Computed values

rev-vdW-DF2//r2SCAN+rVV10 predicts that the etch step (*Si)2Si(OH)2 + HF(g) → (*Si)SiF(OH)2 + *SiH (HF breaking the Si-Si back bond; once the site has reacted with 1 H2O) on Si(111) whose top-layer Si atoms each carry one H (1.15 nm² slab cell) (remark: r2SCAN+rVV10 missed its lab check on barriers) has an activation barrier (from the adsorbed state) of 1.54 eV, a transition-state energy (relative to the separated reactants) of 1.03 eV and a reverse barrier of 2.07 eV.
rev-vdW-DF2//r2SCAN+rVV10 gives the AlCl3 molecule adsorbed on an amorphous Si2N2O surface bearing 1.7 NH2, 3.4 OH and 3.4 NH per square nanometer (adsorbed as the whole molecule, 0.85 per square nanometre) (remark: not checked against measurements; one small patch, and a learned potential made the glass; counts from the monomer, though the vapour can be largely dimers; the surface is metastable, as it has a lower form; a bond of the surface opens) an adsorption energy (negative if bound) of -2.13 eV.